Calculated properties

| Formula | Symmetry | Method | Remark | Formation enthalpy [eV/atom] |
|---|---|---|---|---|
| monoclinic Ca3MgPAsI2 | #6 | DFT (PBEsol) | - | -1.35 |
| RbAlTe2 | I4/mcm | r2SCAN meta-GGA | - | -0.97 |
| tetragonal NiCu3Al4 | #123 | DFT (PBEsol) | - | -0.31 |
| trigonal InB3P2Sb2 | #156 | RPA@r2SCAN | - | 0.18 |
| trigonal Y3SeS2 | #164 | DFT (PBEsol) | - | -2.06 |
| monoclinic NiAlF6 | #12 | r2SCAN meta-GGA | doubtful: it includes the strain energy of another functional's geometry | -2.80 |
| monoclinic ordered CeCoSi1.5Ge1.5 | #5 | SOGGA11 | - | -0.60 |
| hexagonal SrCu2Al3 | #191 | optB88-vdW | - | -0.35 |
| tetragonal Ti2Rh | #139 | DFT (PBEsol) | - | -0.64 |
| Ba2ZrSnO6 | I4/m | DFT (PBEsol) | - | -2.87 |
| orthorhombic TaMo5 | #65 | HSE06 hybrid DFT | - | -0.10 |
| Ir2ZnGa | P4/mmm | optB86b-vdW | - | -0.33 |
| trigonal In5AlSb6 | #156 | optB88-vdW | doubtful: it includes the strain energy of another functional's geometry | -0.10 |
| rhombohedral TiSHI | #160 | rVV10 | - | -0.89 |
| cubic ordered Hf0.5Zr0.5Co2 | #216 | MACE-MPA-0 (machine-learned potential) | - | -0.34 |
| TaNbMo2P4 | Amm2 | r2SCAN meta-GGA | - | -0.86 |
| orthorhombic W3Ti | #40 | SevenNet-l3i5 (machine-learned potential) | - | -0.06 |
| hexagonal MgPdO3 | #182 | SCAN+rVV10 | - | -1.49 |
| monoclinic Mg2ScPd2 | #12 | HSE06 hybrid DFT | - | -0.74 |
| cubic NiAgGaAl | #216 | SevenNet-l3i5 (machine-learned potential) | - | -0.17 |
| tetragonal TiAl2Si | #139 | HSE06 hybrid DFT | - | -0.43 |
| hexagonal Sc2CSe | #194 | DFT (PBEsol) | - | -1.25 |
| Rh2CuSn | P4/mmm | DFT (PBEsol) | - | -0.26 |
| rhombohedral ordered HgSe0.8Te0.2 | #160 | r2SCAN-L | - | -0.16 |